DFT results

With r²SCAN+rVV10, we obtain for Sr-doped monoclinic ZrO<sub>2</sub> (P21/c) with Sr on 3.12% of cation sites and charge-compensating vacancies on 1.56% of O sites (no applied stress, one SQS realization with cell contents Zr<sub>31</sub>SrO<sub>63</sub>) (remark: not checked against measurements) a Hill average of the bulk modulus, K<sub>H</sub> of 164 GPa and a shear modulus (Voigt–Reuss–Hill average) of 88 GPa. With r²SCAN on r²SCAN+rVV10 geometries, we obtain for the reaction B-N + HF → B-F + H-N of one molecule with one B-N bond in threefold-coordinated (sp²) amorphous BN (one bond chosen for a low-lying TS, d(B–N) = 1.46 Å, ∠B–N–B = 95° and 139° from this bond, 3 N on the attacked B, 3 B on the leaving N) (remark: the same calculation in r2SCAN+rVV10 missed its lab check on reaction energies; the glass is a bond-switching model; other bonds change too) a product-state energy with the free molecule plus empty glass as the zero of energy (negative = more stable) of -2.15 eV. With PBE0-D3(BJ)//ωB97X-D3(BJ), we obtain for the loss of F⁻ from HfFCl<sub>2</sub> on gas-phase electron attachment to leave neutral HfCl<sub>2</sub> (remark: not checked against measurements) a thermodynamic threshold energy at 0 K of 3.54 eV. Calculations on the etch step (*Si)2(*SiH)SiH + HBr(g) → (*Si)(*SiH)SiHBr + *SiH (HBr breaking the Si-Si back bond) on (2×1)-reconstructed Si(100) carrying one H on every dimer atom (surface unit cell of 1.18 nm²) with r²SCAN+rVV10 (remark: not checked against measurements) yield an E<sub>ads</sub> before reaction (negative = bound) of -0.17 eV and a reaction energy with the separated reactants as the zero of energy of -0.26 eV.